First-principles data

PBE0-D4//rev-vdW-DF2 gives solid Pr(C5H4SiMe3)3 (C5H4SiMe3 has SMILES C[Si](C)(C)c1cc[cH-]c1) (molecular crystal, space group Pbca, 8 formula units per primitive cell) (remark: the same calculation in rev-vdW-DF2 missed its lab check on differences between like compounds) a static sublimation energy (no vibrations) of 132.2 kJ/mol, a sublimation enthalpy at 298 K (estimated as the static energy minus 2RT) of 127.3 kJ/mol and a D4 dispersion part of the static sublimation energy of 150.2 kJ/mol.